When gaseous IrMe2⁺ (triplet, cation of: dimethyliridium) is calculated with B2GP-PLYP-D3(BJ)//ωB97X-D3(BJ) (remark: the singlet is spin-contaminated, so the true gap is probably about twice this), the electronic energy of the singlet state with respect to the triplet state is 0.26 eV.